DFT results

crystal	symmetry	theory	volume [Å³ per atom]
TlLuO2	R-3m	r2SCANh	16.1